ordered Cd₀.₂₅Zn₀.₇₅S₀.₅Se₀.₅ [Cmm2] (constrained to the PbZn₃S₂Se₂ lattice) was studied in PBEsol+D3, where its computed minimum direct energy gap equals 0.673 eV.

Within LAK, NaAgC₂N₂ [R3̄m] is found to have a photon energy at which the absorption coefficient reaches 10 μm⁻¹ of 3.014 eV, a reflectivity at 589 nm of 10.30 %, a real part of the complex refractive index at 589 nm of 1.945, a k at 589 nm of 0.000, a real part of the complex refractive index at 193 nm of 1.695 and a k at 193 nm of 0.417.

Within r2SCAN+SOC, SrAuBi [R3m] (remark: doubtful: it includes the strain energy of another functional's geometry) is found to have a relative total energy (P6̄m2 phase taken as zero) of -1.63 meV/atom.

CoGaAl₂ [Cmcm] was studied in PBEsol, where its min. optical phonon freq. at Γ (imag. as negative) equals 94.61 1/cm.

Sc₃VRu₄ [R3̄m] was studied in PET-OMat-S (machine-learned potential), where its elastic stiffness c44 equals 79.76 GPa, its ν_H equals 0.321, its polycrystalline P-wave velocity equals 5.611 km s⁻¹, its S-wave velocity of the polycrystalline material equals 2.884 km s⁻¹ and its Θ_D (elastic) equals 383.9 K.

Within GW (G₀W₀@PBE), B2 CoGa [Pm-3m] (+3.6% uniaxial strain along [001]) is found to have a computed E_g of 0.0 eV.

GeHF₃ [P6₃] (external pressure of 8 GPa) was studied in r2SCAN+rVV10, where its volume per atom equals 10 Å³/atom.

Within WC, K₃MoTe₄ [I4̄3m] is found to have an electronic density of states near the Fermi level (within about 0.2 eV) of 0.491 states/eV per atom, a spin polarization P close to the Fermi level of 78.41 % and a maximum local spin moment of 0.739 μ_B.